Simulation summary

Al2Ga2InSb5(11-20) slab [R3m, #160], 6.6-Å-thick slab; PBEsol; mean nearest-neighbour distance: 2.674 Å; vertical distance between the film's topmost and bottommost nuclei: 5.224 Å; min. internuclear distance: 2.634 Å
WVO4 [Cmmm], (100) surface, 13.2 Å film; PBEsol (remark: not the ground state); mean nearest-neighbour distance: 1.881 Å; vertical distance between the film's topmost and bottommost nuclei: 12.75 Å; min. internuclear distance: 1.749 Å